First-principles data

Within ωB97X-D3(BJ), the product complex of the gas-phase protolysis YCp3 + HCOOH → Y(HCOO)Cp2 + CpH (spin singlet) is found to have an Y-C bond length (bond that breaks during the reaction) of 3.08 Å, a Mayer bond order for the yttrium–carbon bond that undergoes cleavage in the reaction of 0.22, a H-O bond length (bond that breaks during the reaction) of 2.58 Å, a Mayer bond order for the hydrogen–oxygen bond that undergoes cleavage in the reaction of 0.00, a r(Y–O) for the bond made in the reaction of 2.36 Å and a MBO of the Y–O bond that forms in the reaction of 0.90.